According to DD-PBE0 on HSE06 geometries, Y_Al-Zr_Al in wurtzite aluminum nitride (charge -1, spin 1, about Cs symmetry, nucleus: Al with 4 N at 1.88 to 1.90 Å, 5.41 Å from the atom with the most spin, mean of 2 alike) (remark: sensitive to the k-mesh; the isotropic part lacks core polarization) has a ²⁷Al Fermi contact coupling A_iso of 3.48 MHz and a ²⁷Al anisotropic hyperfine constant b (A∥ = a + 2b) of 0.28 MHz.